Simulation summary

Within r²SCAN, a thin (001)-oriented layer of Al8Rh2Fe (about 11 Å thick (on the ordered crystal's own axes)) (remark: not the ground state; doubtful) is found to have a work function φ of 4.62 eV.
Within r²SCAN, the (100) surface of PdAu3In2 (C2/m) (12.0 Å film) is found to have a work function φ of 4.44 eV.